Computed values

[PBEsol] La₃GaO (P4/mmm, #123), neutral Ga vacancy, calculated in a cell of 25 atoms: average DOS within approximately ±0.4 eV of the Fermi level = 0.870 states/eV per atom
[PBEsol] Hf2CSi (P63/mmc), Ge substituting for Si, 1 in 8: average DOS within approximately ±0.4 eV of the Fermi level = 0.339 states/eV per atom
[r2SCAN+rVV10] TiMo₃S₇Te (P3m1, #156), Sc substituting for Mo (site 3 of 3), on 1 of 9 sublattice sites: average DOS within approximately ±0.4 eV of the Fermi level = 0.296 states/eV per atom, electron spin polarization in an energy window around EF = 25.27 %, total spin moment ms of the cell = 1.817 Bohr magnetons, maximum local spin moment = 0.447 Bohr magnetons
[mBEEF] ordered Hf₀.₅Ti₀.₅Te₂ (P3̄m1, #164): average DOS within approximately ±0.4 eV of the Fermi level = 0.373 states/eV per atom